| Compound | Space group | Case | Functional | Remark | Result |
|---|---|---|---|---|---|
| In2SSe2 | Immm, #71 | - | WC | - | volume 24.7 Å³ per atom |
| CuRuMoW | Pmm2, #25 | at 2.5 GPa | r²SCAN | - | volume 14.1 Å³ per atom |
| SrAsH | R3m, #160 | - | vdW-DF-cx | - | hole mass (harmonic mean over directions) 0.236 m_e |
| PdBaS2 | Cmcm, #63 | (001) biaxial strain, ε = -2% | optB88-vdW | - | volume 25.3 Å³ per atom |
| CuUC2 | P4/nmm, #129 | - | r²SCAN | doubtful | volume 11.6 Å³ per atom |
| PbW3 | Pm-3n, #223 | (111) biaxial strain, ε = +1% | EAM (force field) | - | energy relative to the unstrained cell 4.346 meV/atom; mean in-plane stress, positive in tension 3.584 GPa |
| ordered CdSn0.5Ge0.5As2 | Ama2, #40 | - | r²SCAN | - | formation energy -0.10 eV per atom |
| PbSrBiSbO6 | F-43m | - | MACE-MPA-0 (machine-learned potential) | - | volume 15.8 Å³ per atom |